BaF<sub>4</sub>Zn (space group Pnma); r2SCAN meta-GGA; nearest-neighbour bond length d(Zn–F): 1.95 Å; nearest-neighbour bond length d(Ba–F): 2.65 Å
NbPdPt2 (space group Pmmn); r2SCAN meta-GGA; nearest-neighbour bond length d(Nb–Pt): 2.76 Å; nearest-neighbour bond length d(Nb–Pd): 2.78 Å
Fr5NbO4F2 (space group Amm2); r2SCAN+rVV10; nearest-neighbour bond length d(Nb–O): 1.86 Å; nearest-neighbour bond length d(Fr–F): 2.96 Å; nearest-neighbour bond length d(Fr–O): 2.96 Å
Li2CeAlH8 (space group P-1); r2SCAN meta-GGA; nearest-neighbour bond length d(Al–H): 1.69 Å; nearest-neighbour bond length d(Li–H): 1.80 Å; nearest-neighbour bond length d(Ce–H): 2.36 Å
Ca<sub>2</sub>Ga<sub>4</sub>IrPt<sub>3</sub> (space group P-4m2); r2SCAN meta-GGA; nearest-neighbour bond length d(Pt–Ga): 2.48 Å; nearest-neighbour bond length d(Ir–Ga): 2.49 Å; nearest-neighbour bond length d(Ca–Ga): 3.21 Å
CrF<sub>6</sub>In<sub>2</sub> (space group P-1); r2SCAN+U; nearest-neighbour bond length d(Cr–F): 1.98 Å; nearest-neighbour bond length d(In–F): 2.06 Å
BiC<sub>3</sub>N<sub>3</sub>H<sub>6</sub>S<sub>6</sub> (space group P-1); r2SCAN+rVV10; nearest-neighbour bond length d(N–H): 1.01 Å; nearest-neighbour bond length d(C–N): 1.32 Å; nearest-neighbour bond length d(C–S): 1.70 Å; nearest-neighbour bond length d(Bi–S): 2.69 Å
Ag<sub>3</sub>SnTe<sub>4</sub> (space group I-42m); r2SCAN+rVV10; nearest-neighbour bond length d(Ag–Te): 2.74 Å; nearest-neighbour bond length d(Sn–Te): 2.78 Å
Bi<sub>2</sub>MnPd<sub>8</sub> (space group Immm); r2SCAN meta-GGA; smallest palladium–palladium separation d<sub>min</sub>: 2.74 Å; nearest-neighbour bond length d(Mn–Pd): 2.77 Å; nearest-neighbour bond length d(Pd–Bi): 2.78 Å
FeIr2 (space group Cmcm); r2SCAN meta-GGA; smallest iridium–iridium separation d<sub>min</sub>: 2.64 Å; nearest-neighbour bond length d(Fe–Ir): 2.65 Å
Br<sub>4</sub>Cs<sub>2</sub>O<sub>2</sub>U (space group P2<sub>1</sub>/c); r2SCAN+rVV10; nearest-neighbour bond length d(U–O): 1.78 Å; nearest-neighbour bond length d(U–Br): 2.82 Å; nearest-neighbour bond length d(Cs–O): 3.22 Å
Al<sub>2</sub>Cr<sub>3</sub>V (space group P4mm); r2SCAN meta-GGA; nearest-neighbour bond length d(V–Cr): 2.48 Å; smallest chromium–chromium separation d<sub>min</sub>: 2.51 Å; nearest-neighbour bond length d(Cr–Al): 2.64 Å; nearest-neighbour bond length d(V–Al): 2.67 Å
Na<sub>3</sub>O<sub>5</sub>Os (space group P3<sub>1</sub>21); r2SCAN meta-GGA; nearest-neighbour bond length d(Os–O): 1.75 Å; nearest-neighbour bond length d(Na–O): 2.30 Å
GeO<sub>8</sub>P<sub>2</sub>Pb (space group C2/c); r2SCAN meta-GGA; nearest-neighbour bond length d(P–O): 1.52 Å; nearest-neighbour bond length d(Ge–O): 1.83 Å; nearest-neighbour bond length d(Pb–O): 2.58 Å
La5Au2Si2 (space group Cmce); r2SCAN meta-GGA; smallest silicon–silicon separation d<sub>min</sub>: 2.56 Å; nearest-neighbour bond length d(La–Au): 3.13 Å; nearest-neighbour bond length d(La–Si): 3.17 Å
AsLaPd (space group P-6m2); r2SCAN meta-GGA; nearest-neighbour bond length d(Pd–As): 2.53 Å; nearest-neighbour bond length d(La–As): 3.25 Å
Cr2Fe (space group Fmmm); r2SCAN meta-GGA; nearest-neighbour bond length d(Cr–Fe): 2.53 Å
AgBPt<sub>2</sub> (space group Cmcm); r2SCAN meta-GGA; nearest-neighbour bond length d(Pt–B): 2.18 Å; smallest silver–silver separation d<sub>min</sub>: 2.80 Å
PbAlTeO6 (space group P-31c); r2SCAN meta-GGA; nearest-neighbour bond length d(Al–O): 1.91 Å; nearest-neighbour bond length d(Te–O): 1.93 Å; nearest-neighbour bond length d(Pb–O): 2.38 Å
Cl<sub>2</sub>Na<sub>5</sub>S<sub>4</sub>Sb (space group Amm2); r2SCAN+rVV10; nearest-neighbour bond length d(Sb–S): 2.34 Å; nearest-neighbour bond length d(Na–Cl): 2.61 Å
TaRuAs (space group P-6m2); r2SCAN meta-GGA; nearest-neighbour bond length d(Ru–As): 2.45 Å; nearest-neighbour bond length d(Ta–Ru): 2.85 Å
ZnGa2S4 (space group I-42m); r2SCAN meta-GGA; nearest-neighbour bond length d(Ga–S): 2.29 Å; nearest-neighbour bond length d(Zn–S): 2.33 Å
Ag<sub>5</sub>AuMg<sub>6</sub> (space group Cmmm); r2SCAN meta-GGA; nearest-neighbour bond length d(Mg–Au): 2.82 Å; nearest-neighbour bond length d(Mg–Ag): 2.83 Å
Na<sub>7</sub>O<sub>6</sub>P (space group Ibam); r2SCAN meta-GGA; nearest-neighbour bond length d(P–O): 1.55 Å; nearest-neighbour bond length d(Na–O): 2.23 Å